Computed values

With HSE, we obtain for the (11-20) face of cesium beryllium phosphide (Cs4BeP2) (space group R-3m) (film thickness 9.0 Å) an ionization potential of 2.52 eV.
With MS1, we obtain for a nanosheet of indium tin chromium fluoride (InSnCrF6) (space group P3) (number of layers: 2) (remark: doubtful) an ionization potential of 7.90 eV.
With GGA-PBEsol, we obtain for the (11-20) surface of CaZnAsH (space group R-3m) (8.2 Å film) an ionization potential of 4.11 eV.
With PBEsol+D3, we obtain for a sheet of α-MgCl2 (space group R-3m) (4 layers) an ionization potential of 7.99 eV.
With GGA-PBEsol, we obtain for the (100) face of cesium gold selenide (CsAuSe3) (space group C2/c) (film thickness 9.1 Å) an ionization potential of 4.60 eV.
Calculations on a nanosheet of silver cobalt chloride (AgCoCl3) (space group Cmc2_1) (number of layers: 2) with r2SCAN+D3(BJ) (remark: not the ground state) yield an ionization potential of 6.51 eV.
With HSE, we obtain for the (110) face of Mg-Sn-Bi compound MgSnBi2 (space group I-42d) (film thickness 7.1 Å) an ionization potential of 4.71 eV.
With HISS, we obtain for the (010) face of silver thioaluminate (AgAlS2) (space group Pna2_1) (film thickness 3.9 Å) an ionization potential of 7.37 eV.
With vdW-DF2, we obtain for the (100) face of potassium sodium niobium oxide (K2NaNbO4) (space group I-4) (film thickness 8.6 Å) an ionization potential of 4.47 eV.
Calculations on the (010) face of titanium telluride (Ti2Te3) (space group C2/m) (film thickness 7.5 Å) with GGA-PBEsol yield an ionization potential of 4.37 eV.
With HSE, we obtain for a thin (100)-oriented layer of Rb2CdF2Cl2 (film thickness ~9 Å, plane indexed on the ordered lattice, Hg replacing the outermost Cd atoms) an ionization potential of 6.38 eV.
With r2SCAN+D3(BJ), we obtain for a nanosheet of Bi2In2Sb2Te9 (space group C2/m) (number of layers: 2) an ionization potential of 5.20 eV.
With GGA-PBEsol, we obtain for tetragonal yttrium orthoniobate(001) surface (space group I4_1/a) (film thickness 8.2 Å) an ionization potential of 7.28 eV.
Calculations on NaInSi2O6 clinopyroxene(001) surface (film thickness 7.7 Å) with GGA-PBEsol yield an ionization potential of 5.74 eV.
Calculations on the (100) face of rubidium platinum arsenide (Rb2PtAs2) (space group Cmcm) (film thickness 13.2 Å) with HISS yield an ionization potential of 2.86 eV.
With HSEsol, we obtain for the (100) surface of BaLaS2F (space group P4/nmm) (6.3 Å film) an ionization potential of 4.61 eV.
With SCAN+rVV10, we obtain for the (10-10) surface of Sr2CdO3 (space group P-3m1) (12.3 Å film) an ionization potential of 4.14 eV.
With r²SCAN, we obtain for Mg5Se4Te(100) surface (space group I-4m2) (film thickness 8.6 Å) an ionization potential of 5.77 eV.
With HSE, we obtain for the (010) surface of Ba2GeNAs (space group P21/m) (6.3 Å film) an ionization potential of 2.91 eV.
With HSE, we obtain for the (001) face of lead tin selenide (Pb5Sn2Se7) (space group C2/m) (film thickness 9.5 Å) an ionization potential of 4.80 eV.
With mTASK, we obtain for the (110) surface of Ba2GeO2Te2 (space group P21/m) (9.3 Å film) an ionization potential of 2.75 eV.
With LDA, we obtain for the (100) face of strontium rhenium oxide (SrReO3) (space group C2/m) (film thickness 12.3 Å) an ionization potential of 3.50 eV.
With HSEsol, we obtain for Cd2SPo(110) surface (space group I-42d) (film thickness 4.4 Å) an ionization potential of 5.99 eV.
With vdW-DF-C09, we obtain for BaScAgS2Se(110) surface (space group Cmcm) (film thickness 11.5 Å) an ionization potential of 4.37 eV.